Computed values

When Hf4TaW3Si4 (space group #121) (-0.75% equibiaxial strain in (001)) is calculated with HISS, the theoretical energy gap is 0.00 eV.
We ran DD-RSH-CAM on GaNbO4 (space group #82) (uniaxial [110] strain of +1%) and found that its theoretical energy gap is 9.43 eV.
When ZrSiC2 (space group #156) (+2.4% biaxial strain in (0001), no Poisson relaxation) is calculated with hybrid DFT (HSE06), the theoretical energy gap is 1.68 eV.
We ran hybrid DFT (HSE06) on SnGeSi6 (space group Pmm2) (+1.5% shear strain between [010] and [001]) and found that its theoretical energy gap is 0.76 eV.
We ran DD-r2SCANH on ordered Cd0.5Hg0.5InF5 (space group #2) and found that its theoretical energy gap is 7.03 eV.
We ran DFT (LDA) on CsKSb2SSe3 (space group P1) (-2.25% biaxial strain in the (001) plane) and found that its theoretical energy gap is 1.42 eV.
When CS2 (space group #15) is calculated with HSE06+D3(BJ), the theoretical energy gap is 3.70 eV.
We ran hybrid DFT (HSE06) on ordered TiPdGe0.5Si0.5 (space group #160) (+1.2% equibiaxial strain in (0001)) and found that its theoretical energy gap is 0.93 eV.